Computed values

## splitting of surface-bound Si2H6 into 2 surface-bound SiH3 fragments on molybdenum(110) with a pre-existing oxygen coverage of 10.7 atoms per nm², slab cell with a surface area of 1.12 nm²
rev-vdW-DF2 results
remark: this method missed its lab check on clean surfaces' barriers; the layer rearranges into a higher form than its reference, and a lower one may exist; an adsorbed state may be short-lived; the layer has a lower arrangement that the search missed
E_a of the reverse step, with the products adsorbed apart as the reference: 2.11 eV

## amorphous SiBCN with 8% H (modelled as Si28B24N54C8H10), one HF molecule, at one cell's lowest site, centred 2.08 Å from the nearest atom of the undisturbed glass, closest contact H to N 1.63 Å, at rest
r²SCAN+rVV10 results
remark: the glass is a bond-switching model; for the intact gas, which may also react with the glass
sum of the net Bader charges of the molecule's atoms: -0.09 e
intramolecular bond length: 0.985 Å
max. glass-atom displacement: 0.26 Å
glass strain energy: 0.10 eV

## InMe3 adsorbed on amorphous SiO2 with 4.1 Si-CH3 per nm², associative (non-dissociative) adsorption at 0.69 nm⁻²
rev-vdW-DF2//r²SCAN+rVV10 results
remark: not checked against measurements; one small patch, and a learned potential made the glass; at best metastable, as a reacted form is lower in r2SCAN+rVV10
electronic adsorption energy ΔE_ads, exothermic negative: -0.59 eV

## 2-atom Pt cluster on Ru(0001), with a full layer of H in fcc hollows, best structure found, including reacted configurations
r²SCAN+rVV10 results
remark: this method missed its lab check; it reacts with the surface, and a lower structure may well be missing
−E_form per atom of the adsorbed cluster, relative to isolated adatoms (positive = stable): 0.67 eV
formation energy per atom with respect to bulk metal: 0.78 eV
energy released per atom on forming the adsorbed cluster from free gas-phase atoms (positive if exothermic): 5.33 eV

## substitutional H on an O site (H_O) in low-density amorphous InGaZnO4 (5.24 g/cm³), mean over sites, Fermi level at the conduction band minimum, against ½O2 and ½H2
DD-PBE0 results
remark: a learned potential made the glass; not checked against measurements; some of its traps are shallow in r2SCAN, and may ionise in a larger cell
formation energy in charge state -1: 3.81 eV

## gaseous BCl(OH2), name: aquachloroboron
ωB97M-V//ωB97X-D3(BJ) results
remark: not checked against measurements
first vertical ionization energy: 10.50 eV
adiabatic ionization energy: 7.39 eV
vertical electron affinity EA_v: 0.07 eV

## diamond cubic Si (Fd-3m), Al on Si's site next to interstitial Cr, charge +1, spin 2, about Cs symmetry, nucleus: Si with 4 Si at 2.33 to 2.36 Å, 4.88 Å from the atom with the most spin
DFT-HSE06 results
spin-up minus spin-down electron count in the atom's Voronoi cell: 0.016 electrons
atomic s spin population ρ_s (PAW sphere): 0.003 electrons
net p-electron spin within the atom's projector augmented-wave sphere: 0.005 electrons
N_d↑ − N_d↓ in the atom's PAW sphere: 0.001 electrons

## SiCl4 on bare beta-Si3N4(0001), associative (non-dissociative) adsorption at 0.67 nm⁻²
r²SCAN+rVV10 results
remark: not checked against measurements; the surface is metastable, as it has a lower form; at best metastable, as a reacted form is lower in r2SCAN+rVV10
electronic adsorption energy ΔE_ads, exothermic negative: -2.90 eV

## zinc-blende Si0.5Ge0.5 (F-43m), fluorine at an interstitial site, an ordered alloy, charge 0, spin 1/2, about Cs symmetry, nucleus: Ge with 4 Si at 2.38 to 2.41 Å, 3.26 Å from the atom with the most spin
DFT-HSE06 results
remark: this charge is never the stable one
spin-up minus spin-down electron count in the atom's Voronoi cell: 0.017 electrons
atomic s spin population ρ_s (PAW sphere): 0.004 electrons
net p-electron spin within the atom's projector augmented-wave sphere: -0.004 electrons
N_d↑ − N_d↓ in the atom's PAW sphere: 0.004 electrons

## aqueous cleavage of the Ti-N bond of Ti(OOH)(OH)2-NHTi(OH)3 (a cluster model of titanium nitride in peroxide) by HO2⁻ (keeping its O-O bond), microsolvated by 3 extra waters, 1 mol/L etchant, metal binds the entering ligand first
LC-ωPBE-D3(BJ)/SMD//B3LYP-D4 results
remark: this method missed its lab check; the metal has fewer neighbors than in many solids, so may react far more easily than its film; the metal may hold too few waters; ωB97M-V's barriers on metals are below measured ones; forms with a further bridge, which can be much lower, were left out
effective activation Gibbs energy at 25 °C (maximum rise above the lowest preceding minimum, reactants included): 31.3 kJ mol⁻¹
log10(k_Eyring/s⁻¹) per bond at 25 °C with 1 mol/L etchant: 7.3

## isolated neutral Ag–Re diatomic system, lowest electronic state found, relative to the separated-atom limit
scalar-relativistic Hartree-Fock results
remark: not checked against measurements; lacks spin-orbit coupling, which matters here
interatomic potential energy U(r) at r = 1.1 Å: 163.4 eV
interatomic potential energy U(r) at r = 1.2 Å: 105.5 eV
interatomic potential energy U(r) at r = 1.3 Å: 69.90 eV
interatomic potential energy U(r) at r = 1.4 Å: 47.54 eV
interatomic potential energy U(r) at r = 1.5 Å: 32.54 eV
interatomic potential energy U(r) at r = 1.6 Å: 22.65 eV

## step in which adsorbed CH2CCH2 and adsorbed O react to give adsorbed CH2CCH and adsorbed OH on Ir(211)
RPBE//rev-vdW-DF2 results
remark: not checked against measurements
reaction energy with each species adsorbed separately: 0.09 eV